Q: What does r²SCAN on r²SCAN+rVV10 geometries give for a free-standing HfO2 slab (parent phase: tetragonal P42/nmc, orientation: (101), cation layers: 6) (indexed on a 3.6 × 3.6 × 5.2 Å cell, bare, doped with 2 Dy for Hf and 1 O vacancy per 45 Å² cell, dopants in the middle layers) (remark: not checked against measurements; the doped film is only metastable)?
A: The solution energy (taking up bixbyite Dy2O3 and giving off monoclinic HfO2) is -0.219 eV per Dy and the magnitude of the dopant-induced change in the vacuum potential step across the slab is 0.41 eV.